First-principles data

When an O vacancy near the interface of Al2O3 on cation-terminated In0.5Ga0.5As(001) (2.0 Å into the amorphous Al2O3 from interface 1, the upper cation-terminated (001) face of In0.5Ga0.5As against Al2O3, total charge +2, reaction: H in the O vacancy + H on a nearby anion → the vacancy + H2) is calculated with HISS + transition-state theory with a kT/h prefactor (remark: one path at one site in one model; not checked against measurements), the order of magnitude, log10(k/s⁻¹), of the forward rate with zero-point vibrational energy correction at 125 °C is -7.1, the order of magnitude, log10(k/s⁻¹), of the forward rate with zero-point vibrational energy correction at 400 °C is 1.3, the log10(k_reverse [s⁻¹]) at 125 °C, incl. ZPE is -0.1 and the log10(k_reverse [s⁻¹]) at 400 °C, incl. ZPE is 5.4. When an ordered monolayer of the phosphonic acid C4H11O3P (R-PO(OH)2 → RPO3* + H2, R = butyl) on bare Ta(110) (4.35 molecules per nm², 1 per cell) is calculated with optB88-vdW on rev-vdW-DF2 geometries (remark: this kind of calculation missed its lab check; such changes were mostly too negative; noisy by about 0.05 eV), the ΔWF upon coating is -2.09 eV. When a surface Si atom (bonded to Si and 2 Ge, and to C of the adsorbate; 1.5 Å below the adsorbate-free surface's top heavy atom) beside reacted AlEt3 (split into C4H11AlO (with OH from the slab, with no bond to the surface) and C2H5 (on Si)) on (100) surface of Si0.5Ge0.5 with each dimer capped by OH at silicon and H at germanium, the groups alternating sides along the row (adsorbed at a surface density of 0.82 × 10¹⁴ per cm²) is calculated with PBEsol ΔSCF on r2SCAN+rVV10 geometries (remark: its lab check passed, but had no case like this; one random arrangement of the alloy; other products may be lower), the Si 2p3/2 binding energy (referenced to the vacuum level of the adsorbate-free surface, calibrated to one measured line) is 103.98 eV and the EB(Si 2p3/2) − EB(substrate Si 2p3/2) is 0.22 eV. When a single Al adatom at an A step (with a square microfacet) of Pd(111) is calculated with RPBE (remark: the same calculation in r2SCAN+rVV10 missed its lab check on barriers; the adatom is metastable, as it's lower once it enters or rearranges the surface; the slab's magnetism may be an artefact), the Ed on the upper terrace (hop mechanism) is 0.148 eV, the barrier to adatom hopping along the ascending step edge, on the lower terrace side is 0.590 eV, the activation energy for hopping down over the step edge, starting at the upper edge is 0.551 eV, the ESB for a descending hop (descent transition state relative to terrace transition state) is 0.477 eV, the Ea for step descent by exchange (initial state at the upper step edge) is 0.053 eV and the ES barrier for descent by exchange, E_saddle(step) − E_saddle(terrace) is -0.021 eV. When a 180° domain wall on the (010) plane of Pca2_1 Hf0.5Zr0.5O2 (with the tetragonal pattern kept and the polar layers in register, cations ordered in planes that alternate along c, at +2% biaxial strain across the polar axis) is calculated with LDA on r2SCAN+rVV10 geometries (remark: not checked against measurements; may be far too low, as this method favours a form midway through the step), the DW motion barrier for a uniform one-step displacement of the whole wall, O confined to its cation tetrahedron is 79.0 mJ/m². We ran r2SCAN+rVV10 on the reaction O-H* + Ti(OiPr)4 → O-Ti(OiPr)3* + iPrOH (first ligand exchange) on hydroxylated wurtzite ZnO(0001), with 5.6 bridging OH per nm² (1.08 nm² cell) (remark: crowded by its periodic images; the polar slab has an unscreened field) and found that its TS distance between the H and O atoms that become bonded is 1.21 Å, its TS distance between the Ti and O atoms that become bonded is 2.11 Å, its transition-state interatomic distance of the O–H bond broken in the reaction is 1.21 Å, its transition-state interatomic distance of the Ti–O bond broken in the reaction is 2.19 Å and its lower bound on the TS imaginary frequency is 944 cm^-1. When cubic boron monophosphide (#216) (stretched along [100], otherwise unconstrained) is calculated with DFT (r2SCAN), the dilatation at 1% applied strain in tension is 0.7 %, the dilatation at 2.5% applied strain in tension is 1.7 %, the dilatation at 5% applied strain in tension is 3.6 %, the dilatation at 7.5% applied strain in tension is 5.6 %, the dilatation at 10% applied strain in tension is 7.7 % and the dilatation at 12.5% applied strain in tension is 9.9 %. We ran DFT (r2SCAN) on N at a vacancy trap on the Si sublattice of hexagonal tantalum disilicide (#180) (N adjacent to 1 Si and 2 Ta, including the cost of creating the Si vacancy, relative to gas-phase N2 and pure silicon) (remark: not checked against measurements) and found that its E_sol (no ZPE) is 2.54 eV and its heat of solution with zero-point correction is 2.55 eV.